We ran r2SCAN meta-GGA on Ta₆CoAs₂ (space group P6̄2m, #189) and found that its plasma frequency is 3.33 eV, its rms Fermi velocity is 2.93 ×10⁵ m/s, its resistivity times mean free path is 14.1 ×10⁻¹⁶ Ω m², its lowest plasma frequency is 3.11 eV, its highest plasma frequency is 3.74 eV and its resistivity times mean free path along best axis is 10.7 ×10⁻¹⁶ Ω m².
When Tl₂Mn₃F₈ (space group C2/m, #12) is calculated with r2SCAN+U, the magnetisation is 0.76 T.
We ran r2SCAN meta-GGA on ScPd₄Al₃ (space group R3̄m, #166) (remark: metallic, and in good metals electrons carry most of the heat) and found that its bulk over shear modulus is 3.35, its longitudinal sound speed is 5.25 km/s, its transverse sound speed is 2.43 km/s, its mean sound speed is 2.74 km/s, its Debye temperature is 329 K and its minimum lattice thermal conductivity is 0.92 W/(m K).
We ran r2SCAN meta-GGA on FeCo₄Ga (space group C2/m, #12) and found that its mean Bader charge (Fe) is 0.29 e, its mean Bader charge (Co) is -0.11 e and its mean Bader charge (Ga) is 0.16 e.